GGA-PBEsol predicts that substitutional C on the N site ($\mathrm{C_{N}}$) (next to 1 Al and 3 Ga) in AlGaInN$_3$ (space group P3m1) (5.56% C-doped) (remark: doubtful) has a M$_{tot}$ per cell of 0.248 Bohr magnetons and a largest single-site spin moment (m$_{max}$) of 0.046 Bohr magnetons. r²SCAN gives a neutral Cd vacancy ($\mathrm{V_{Cd}}$) (site 2 of 3) in SnAl$_2$Cd$_3$O$_8$ (space group Cm) (supercell of 28 atoms) a calculated width of the largest electronic gap close to E$_F$ of 1.298 eV and a calculated E$_{LUMO}$ − E$_{HOMO}$ of 0.000 eV. PET-OMAD-S (machine-learned potential) predicts that AgHf$_2$N$_3$ (space group R-3m) has a G$_{VRH}$ of 80.31 GPa, a Hill-averaged Young's modulus of 210.7 GPa, an elastic modulus C$_{11}$ of 316.4 GPa, an elastic modulus C$_{12}$ of 131.4 GPa, an elastic modulus C$_{13}$ of 104.3 GPa and an elastic modulus C$_{33}$ of 366.8 GPa. optB86b-vdW predicts that ordered TlSe$_{0.25}$S$_{0.75}$ (space group Fmm2) has a harmonic mean of the directional hole effective masses of 0.542 m_0. GGA-PBE gives a neutral Ta vacancy ($\mathrm{V_{Ta}}$) in WTaSSe$_3$ (space group P3m1) (relative to the pure elements, supercell of 24 atoms) (remark: doubtful: it includes the strain energy of another functional's geometry) a formation energy of 4.25 eV. PW91 gives a two-dimensional (2D) nanosheet of gallium telluride (GaTe) an EA of 3.58 eV. GGA-PBEsol predicts that NbZr$_3$C$_4$ (space group R$\bar{3}$m) has a unit-cell parameter a of 3.259 Å and a unit-cell edge length c of 31.99 Å. GGA-PBEsol predicts that a neutral Cd vacancy (site 1 of 4) in Cd4SSe3 (space group Cm) (32-atom cell, from the pure elements) has a formation energy of 3.42 eV.